{"formula": "ZrTi2H4", "sg": "Fd-3m", "case": "point defect Hf_Ti, on 1 of 16 sublattice sites", "xc": "DFT-LDA", "remark": "doubtful: the k-points may have missed a band edge, or a crossing of bands", "calculated energy gap between occupied and unoccupied states [eV]": 0.022}
{"formula": "K2PbSSe", "sg": "P21/m", "case": "(010) surface, 4.3 Å film", "xc": "MVS", "electron affinity [eV]": 1.11}
{"formula": "ZrCoSi", "sg": "Pnma", "xc": "DFT (PBEsol)", "D(E) averaged from about 0.4 eV below to about 0.4 eV above EF [states/eV per atom]": 0.709}
{"formula": "MgY2N", "sg": "P63/mmc", "case": "Ni substituting for Mg, 1 in 8", "xc": "DFT (r2SCAN)", "remark": "doubtful: the result may have an error that comes from the set-up or the analysis", "average of the 12 shortest interatomic distances from the doping site [Å]": 3.428}